Relaxed structures from a DFT study of SiH3SiHSiH3 adsorbed on Si-terminated NiSi2(111) precovered with 15.6 Ni per nm²

They can include metastable forms and reference structures, such as a clean host or a free molecule. Learned potentials proposed many of the starting structures, and made any amorphous part.

A slab (H7Ni54Si75), relaxed in rev-vdW-DF2 with the first 54 atoms held:
136
Lattice="11.5344 0 0 -5.7672 9.9891 0 0 0 30" pbc="T T F"
Si 0 2.22 6
Si 3.845 2.22 6
Si 7.69 2.22 6
Si -1.922 5.55 6
Si 1.922 5.55 6
Si 5.767 5.55 6
Si -3.845 8.879 6
Si 0 8.879 6
Si 3.845 8.879 6
Ni 1.922 1.11 6.785
Ni 5.767 1.11 6.785
Ni 9.612 1.11 6.785
Ni 0 4.44 6.785
Ni 3.845 4.44 6.785
Ni 7.69 4.44 6.785
Ni -1.922 7.769 6.785
Ni 1.922 7.769 6.785
Ni 5.767 7.769 6.785
Si 0 0 7.57
Si 3.845 0 7.57
Si 7.69 0 7.57
Si -1.922 3.33 7.57
Si 1.922 3.33 7.57
Si 5.767 3.33 7.57
Si -3.845 6.659 7.57
Si 0 6.659 7.57
Si 3.845 6.659 7.57
Si 1.922 1.11 9.139
Si 5.767 1.11 9.139
Si 9.612 1.11 9.139
Si 0 4.44 9.139
Si 3.845 4.44 9.139
Si 7.69 4.44 9.139
Si -1.922 7.769 9.139
Si 1.922 7.769 9.139
Si 5.767 7.769 9.139
Ni 0 0 9.924
Ni 3.845 0 9.924
Ni 7.69 0 9.924
Ni -1.922 3.33 9.924
Ni 1.922 3.33 9.924
Ni 5.767 3.33 9.924
Ni -3.845 6.659 9.924
Ni 0 6.659 9.924
Ni 3.845 6.659 9.924
Si 0 2.22 10.709
Si 3.845 2.22 10.709
Si 7.69 2.22 10.709
Si -1.922 5.55 10.709
Si 1.922 5.55 10.709
Si 5.767 5.55 10.709
Si -3.845 8.879 10.709
Si 0 8.879 10.709
Si 3.845 8.879 10.709
Si 1.943 3.325 12.289
Si 5.785 3.323 12.293
Si 9.619 3.307 12.278
Si 0.008 6.643 12.279
Si 7.693 6.647 12.278
Si 3.862 6.659 12.289
Si -1.92 9.985 12.276
Si 1.933 9.977 12.282
Si 5.77 9.978 12.287
Ni 0.012 2.213 13.038
Ni 3.864 2.209 13.043
Ni -1.921 5.521 13.027
Ni 1.946 5.552 13.044
Ni -3.838 8.867 13.033
Ni 0.001 8.868 13.023
Ni 7.713 2.195 13.062
Ni 5.776 5.547 13.056
Ni 3.846 8.876 13.071
Si 1.942 1.097 13.918
Si 5.778 1.115 13.933
Si 0.021 4.45 13.904
Si 3.863 4.42 13.939
Si 7.682 4.424 13.923
Si -1.938 7.731 13.901
Si 1.928 7.763 13.941
Si 5.785 7.765 13.937
Si 9.634 1.092 13.976
Si 0.031 2.244 15.348
Si -0.064 8.871 15.297
Si 3.843 2.203 15.41
Si 7.737 2.241 15.416
Si -1.946 5.499 15.356
Si 1.978 5.534 15.391
Si 5.755 5.554 15.42
Si 3.882 8.823 15.429
Si -3.815 8.867 15.379
Ni 0.029 4.491 16.143
Ni 1.93 1.084 16.161
Ni 5.812 1.139 16.2
Ni 3.864 4.398 16.191
Ni 7.666 4.403 16.179
Ni -1.93 7.694 16.159
Ni 1.9 7.77 16.213
Ni 5.799 7.793 16.188
Ni 9.664 1.061 16.257
Si 1.852 9.939 17.053
Ni 0.065 2.281 17.523
Ni -0.13 8.86 17.468
Ni -1.952 5.534 17.567
Ni 2.014 5.625 17.621
Ni 5.751 5.559 17.64
Ni -3.764 8.843 17.603
Ni 7.8 2.129 17.696
Ni 3.924 2.174 17.655
Ni 3.78 8.932 17.716
Si 0.011 6.613 17.782
Si -5.706 9.984 17.904
Si 1.995 3.359 18.134
Si 5.825 3.263 18.162
Si -1.867 3.355 18.175
Si 7.682 6.644 18.212
Si 3.817 0.007 18.293
Si 3.831 6.724 18.393
Ni 1.908 1.132 18.69
Ni 3.897 4.442 18.732
Ni 7.702 4.415 18.701
Ni 0.057 4.476 18.655
Ni 5.782 7.814 18.702
Ni 5.906 0.887 18.844
Ni -1.86 7.72 18.807
Ni 1.769 7.992 18.876
Ni 9.935 1.222 18.976
Si 7.979 0.205 19.524
Si -0.151 8.662 19.973
H 6.587 1.187 20.188
H -1.387 7.491 20.281
H 1.172 7.568 20.264
H 10.674 1.385 20.427
Si 9.429 0.752 21.24
H -0.188 9.152 21.383
H 4.27 9.573 21.935
H 9.015 1.828 22.184

A slab (H7Ni54Si75), relaxed in rev-vdW-DF2 with the first 54 atoms held:
136
Lattice="11.5344 0 0 -5.7672 9.9891 0 0 0 30" pbc="T T F"
Si 0 2.22 6
Si 3.845 2.22 6
Si 7.69 2.22 6
Si -1.922 5.55 6
Si 1.922 5.55 6
Si 5.767 5.55 6
Si -3.845 8.879 6
Si 0 8.879 6
Si 3.845 8.879 6
Ni 1.922 1.11 6.785
Ni 5.767 1.11 6.785
Ni 9.612 1.11 6.785
Ni 0 4.44 6.785
Ni 3.845 4.44 6.785
Ni 7.69 4.44 6.785
Ni -1.922 7.769 6.785
Ni 1.922 7.769 6.785
Ni 5.767 7.769 6.785
Si 0 0 7.57
Si 3.845 0 7.57
Si 7.69 0 7.57
Si -1.922 3.33 7.57
Si 1.922 3.33 7.57
Si 5.767 3.33 7.57
Si -3.845 6.659 7.57
Si 0 6.659 7.57
Si 3.845 6.659 7.57
Si 1.922 1.11 9.139
Si 5.767 1.11 9.139
Si 9.612 1.11 9.139
Si 0 4.44 9.139
Si 3.845 4.44 9.139
Si 7.69 4.44 9.139
Si -1.922 7.769 9.139
Si 1.922 7.769 9.139
Si 5.767 7.769 9.139
Ni 0 0 9.924
Ni 3.845 0 9.924
Ni 7.69 0 9.924
Ni -1.922 3.33 9.924
Ni 1.922 3.33 9.924
Ni 5.767 3.33 9.924
Ni -3.845 6.659 9.924
Ni 0 6.659 9.924
Ni 3.845 6.659 9.924
Si 0 2.22 10.709
Si 3.845 2.22 10.709
Si 7.69 2.22 10.709
Si -1.922 5.55 10.709
Si 1.922 5.55 10.709
Si 5.767 5.55 10.709
Si -3.845 8.879 10.709
Si 0 8.879 10.709
Si 3.845 8.879 10.709
Si -1.91 3.323 12.281
Si 1.937 3.321 12.278
Si 5.78 3.324 12.285
Si -3.836 6.649 12.276
Si 0.012 6.648 12.292
Si 3.86 6.649 12.285
Si -5.753 9.98 12.281
Si -1.911 9.981 12.292
Si 1.938 9.983 12.287
Ni 0.02 2.215 13.03
Ni 3.851 2.221 13.042
Ni 7.704 2.215 13.043
Ni -1.926 5.539 13.041
Ni 1.941 5.528 13.04
Ni -3.84 8.858 13.041
Ni 0.021 8.875 13.04
Ni 3.862 8.87 13.043
Ni 5.788 5.545 13.051
Si 1.933 1.087 13.912
Si 5.77 1.109 13.922
Si 9.638 1.109 13.908
Si -0.002 4.436 13.911
Si 1.938 7.746 13.919
Si -1.901 7.764 13.92
Si 3.871 4.438 13.957
Si 7.7 4.424 13.969
Si 5.773 7.763 13.967
Si 0.052 2.23 15.371
Si 3.823 2.229 15.384
Si 7.702 2.175 15.38
Si 1.933 5.496 15.383
Si -1.936 5.562 15.386
Si 5.819 5.563 15.382
Si -3.82 8.833 15.385
Si 0.041 8.882 15.396
Si 3.824 8.885 15.378
Ni 9.669 1.118 16.145
Ni 1.941 1.05 16.151
Ni 5.743 1.122 16.163
Ni -0.024 4.447 16.15
Ni 7.71 4.383 16.244
Ni 3.923 4.46 16.223
Ni 1.942 7.705 16.16
Ni -1.871 7.773 16.163
Ni 5.749 7.786 16.243
Ni 0.071 2.242 17.585
Ni 3.799 2.227 17.599
Ni 7.716 2.177 17.59
Ni 1.921 5.477 17.598
Ni -1.93 5.556 17.603
Ni 5.848 5.579 17.615
Ni -3.825 8.841 17.602
Ni 0.062 8.895 17.619
Ni 3.834 8.893 17.588
Si 5.772 3.291 17.875
Si 3.83 6.651 17.87
Si -1.903 3.327 17.98
Si -5.744 9.976 17.967
Si 0.025 6.648 18.12
Si -1.899 9.987 18.126
Si -3.784 6.674 18.223
Si 1.949 3.325 18.389
Si 1.954 9.987 18.382
Ni 1.923 1.071 18.712
Ni 5.769 1.135 18.705
Ni 9.674 1.125 18.672
Ni -0.014 4.431 18.711
Ni 1.961 7.728 18.702
Ni -1.872 7.781 18.716
Ni 3.924 4.467 18.792
Ni 7.668 4.414 18.907
Ni 5.749 7.739 18.906
Si 5.614 5.445 19.985
H 8.436 3.787 20.218
H 5.586 8.717 20.216
H 4.185 4.613 20.352
Si 7.242 4.255 21.191
Si 5.396 7.449 21.191
H 6.723 2.991 21.789
H 4.039 7.631 21.784
H 7.942 5.085 22.213
H 6.462 7.645 22.214

A slab (H7Ni54Si75), relaxed in rev-vdW-DF2 with the first 54 atoms held:
136
Lattice="11.5344 0 0 -5.7672 9.9891 0 0 0 30" pbc="T T F"
Si 0 2.22 6
Si 3.845 2.22 6
Si 7.69 2.22 6
Si -1.922 5.55 6
Si 1.922 5.55 6
Si 5.767 5.55 6
Si -3.845 8.879 6
Si 0 8.879 6
Si 3.845 8.879 6
Ni 1.922 1.11 6.785
Ni 5.767 1.11 6.785
Ni 9.612 1.11 6.785
Ni 0 4.44 6.785
Ni 3.845 4.44 6.785
Ni 7.69 4.44 6.785
Ni -1.922 7.769 6.785
Ni 1.922 7.769 6.785
Ni 5.767 7.769 6.785
Si 0 0 7.57
Si 3.845 0 7.57
Si 7.69 0 7.57
Si -1.922 3.33 7.57
Si 1.922 3.33 7.57
Si 5.767 3.33 7.57
Si -3.845 6.659 7.57
Si 0 6.659 7.57
Si 3.845 6.659 7.57
Si 1.922 1.11 9.139
Si 5.767 1.11 9.139
Si 9.612 1.11 9.139
Si 0 4.44 9.139
Si 3.845 4.44 9.139
Si 7.69 4.44 9.139
Si -1.922 7.769 9.139
Si 1.922 7.769 9.139
Si 5.767 7.769 9.139
Ni 0 0 9.924
Ni 3.845 0 9.924
Ni 7.69 0 9.924
Ni -1.922 3.33 9.924
Ni 1.922 3.33 9.924
Ni 5.767 3.33 9.924
Ni -3.845 6.659 9.924
Ni 0 6.659 9.924
Ni 3.845 6.659 9.924
Si 0 2.22 10.709
Si 3.845 2.22 10.709
Si 7.69 2.22 10.709
Si -1.922 5.55 10.709
Si 1.922 5.55 10.709
Si 5.767 5.55 10.709
Si -3.845 8.879 10.709
Si 0 8.879 10.709
Si 3.845 8.879 10.709
Si -1.912 3.327 12.278
Si 1.939 3.33 12.282
Si 5.78 3.327 12.293
Si -3.828 6.653 12.292
Si 0.011 6.655 12.284
Si 3.859 6.652 12.28
Si -5.751 9.98 12.282
Si -1.905 9.981 12.288
Si 1.931 9.981 12.283
Ni 0.014 2.219 13.025
Ni 3.856 2.21 13.046
Ni 7.707 2.215 13.036
Ni -1.905 5.535 13.045
Ni 1.938 5.553 13.047
Ni -3.828 8.875 13.047
Ni 0.016 8.872 13.05
Ni 3.856 8.865 13.039
Ni 5.779 5.552 13.051
Si 1.937 1.101 13.947
Si 5.79 1.106 13.93
Si 9.619 1.098 13.917
Si 0.019 4.449 13.945
Si 3.859 4.431 13.931
Si 7.701 4.435 13.934
Si -1.901 7.754 13.928
Si 1.921 7.769 13.962
Si 5.79 7.769 13.956
Si -0.009 2.229 15.319
Si 3.874 2.187 15.393
Si 7.719 2.221 15.389
Si -1.913 5.53 15.403
Si 1.944 5.565 15.386
Si 5.782 5.563 15.404
Si 3.833 8.846 15.353
Si -3.792 8.873 15.394
Si -0.013 8.894 15.412
Ni 1.912 1.124 16.21
Ni 5.818 1.118 16.176
Ni 9.632 1.061 16.169
Ni 0.035 4.444 16.212
Ni 3.861 4.412 16.17
Ni 7.698 4.432 16.178
Ni -1.892 7.732 16.174
Ni 1.895 7.78 16.242
Ni 5.79 7.805 16.218
Ni -0.031 2.232 17.497
Ni 3.864 2.16 17.61
Ni 7.733 2.208 17.616
Ni -1.892 5.546 17.632
Ni 1.934 5.574 17.594
Ni 5.784 5.577 17.621
Ni -3.771 8.878 17.613
Ni -0.02 8.887 17.641
Ni 3.792 8.862 17.569
Si -5.726 9.955 17.69
Si 1.964 3.329 17.885
Si 7.68 0.016 18.087
Si -1.934 3.349 18.121
Si 5.784 3.327 18.128
Si 0.028 6.643 18.153
Si 3.869 6.639 18.169
Si -3.838 6.667 18.216
Si 3.826 0.016 18.408
Ni 5.791 1.119 18.738
Ni 3.845 4.415 18.686
Ni 7.692 4.439 18.724
Ni -1.902 7.755 18.74
Ni 9.768 1.089 18.786
Ni 1.798 1.154 18.794
Ni 0.056 4.333 18.821
Ni 5.748 7.846 18.812
Ni 1.962 7.772 18.918
Si 4.089 9.118 19.909
Si -0.006 2.213 19.957
H 1.493 1.543 20.317
H 0.302 3.854 20.316
H 1.285 7.382 20.305
H 5.433 8.232 20.355
Si 2.404 8.194 21.205
H -0.462 2.035 21.374
H 1.563 9.195 21.92
H 2.848 7.114 22.135

A slab (H7Ni54Si75), relaxed in rev-vdW-DF2 with the first 54 atoms held:
136
Lattice="11.5344 0 0 -5.7672 9.9891 0 0 0 30" pbc="T T F"
Si 0 2.22 6
Si 3.845 2.22 6
Si 7.69 2.22 6
Si -1.922 5.55 6
Si 1.922 5.55 6
Si 5.767 5.55 6
Si -3.845 8.879 6
Si 0 8.879 6
Si 3.845 8.879 6
Ni 1.922 1.11 6.785
Ni 5.767 1.11 6.785
Ni 9.612 1.11 6.785
Ni 0 4.44 6.785
Ni 3.845 4.44 6.785
Ni 7.69 4.44 6.785
Ni -1.922 7.769 6.785
Ni 1.922 7.769 6.785
Ni 5.767 7.769 6.785
Si 0 0 7.57
Si 3.845 0 7.57
Si 7.69 0 7.57
Si -1.922 3.33 7.57
Si 1.922 3.33 7.57
Si 5.767 3.33 7.57
Si -3.845 6.659 7.57
Si 0 6.659 7.57
Si 3.845 6.659 7.57
Si 1.922 1.11 9.139
Si 5.767 1.11 9.139
Si 9.612 1.11 9.139
Si 0 4.44 9.139
Si 3.845 4.44 9.139
Si 7.69 4.44 9.139
Si -1.922 7.769 9.139
Si 1.922 7.769 9.139
Si 5.767 7.769 9.139
Ni 0 0 9.924
Ni 3.845 0 9.924
Ni 7.69 0 9.924
Ni -1.922 3.33 9.924
Ni 1.922 3.33 9.924
Ni 5.767 3.33 9.924
Ni -3.845 6.659 9.924
Ni 0 6.659 9.924
Ni 3.845 6.659 9.924
Si 0 2.22 10.709
Si 3.845 2.22 10.709
Si 7.69 2.22 10.709
Si -1.922 5.55 10.709
Si 1.922 5.55 10.709
Si 5.767 5.55 10.709
Si -3.845 8.879 10.709
Si 0 8.879 10.709
Si 3.845 8.879 10.709
Si -1.911 3.323 12.291
Si 1.932 3.319 12.292
Si 5.779 3.324 12.288
Si -3.833 6.647 12.285
Si 0.01 6.646 12.278
Si 3.861 6.647 12.283
Si -5.754 9.98 12.281
Si -1.919 9.98 12.282
Si 1.934 9.983 12.282
Ni 3.861 2.21 13.047
Ni 7.699 2.211 13.047
Ni -1.905 5.546 13.046
Ni 1.932 5.543 13.037
Ni -3.842 8.864 13.046
Ni 0.006 8.867 13.024
Ni 3.865 8.87 13.037
Ni 0.007 2.205 13.05
Ni 5.779 5.541 13.05
Si 1.936 1.099 13.929
Si 5.782 1.1 13.944
Si 0.013 4.429 13.934
Si 3.851 4.437 13.93
Si 7.706 4.441 13.927
Si -1.927 7.758 13.947
Si 1.943 7.758 13.919
Si 9.616 1.103 13.954
Si 5.783 7.744 13.963
Si 0.012 8.844 15.32
Si -0.001 2.199 15.402
Si 3.874 2.236 15.392
Si 7.682 2.241 15.391
Si -1.894 5.548 15.405
Si 5.783 5.508 15.413
Si 1.926 5.553 15.391
Si -3.855 8.863 15.385
Si 3.896 8.859 15.353
Ni 1.96 1.103 16.17
Ni 5.781 1.065 16.206
Ni 9.591 1.081 16.218
Ni 0.023 4.42 16.179
Ni 3.837 4.448 16.176
Ni 7.73 4.449 16.173
Ni 5.793 7.707 16.239
Ni -1.922 7.768 16.212
Ni 1.975 7.782 16.17
Ni 0.026 8.82 17.498
Ni -0.008 2.196 17.621
Ni 3.904 2.238 17.609
Ni 7.674 2.252 17.611
Ni 5.795 5.509 17.642
Ni -1.914 5.552 17.634
Ni 1.93 5.568 17.619
Ni -3.852 8.849 17.594
Ni 3.909 8.814 17.569
Si 7.723 0.019 17.693
Si 3.845 0.004 17.869
Si 1.939 3.318 18.142
Si 0.01 6.613 18.128
Si 3.859 6.614 18.092
Si 0.029 0.002 18.167
Si 9.623 3.302 18.207
Si -3.821 6.667 18.167
Si 5.783 3.28 18.39
Ni 1.966 1.095 18.686
Ni 0.018 4.416 18.728
Ni 3.847 4.429 18.737
Ni 7.713 4.435 18.74
Ni 5.81 0.954 18.791
Ni 9.578 1.028 18.81
Ni -1.84 7.843 18.821
Ni 1.887 7.888 18.786
Ni 5.765 7.779 18.921
Si 3.544 8.943 19.909
Si 0.025 8.858 19.955
H 5.629 0.505 20.317
H 6.442 7.372 20.305
H -1.544 8.303 20.314
H 9.426 0.56 20.357
Si 5.188 7.949 21.208
H 0.421 8.549 21.367
H 4.737 6.724 21.926
H 5.907 8.87 22.136
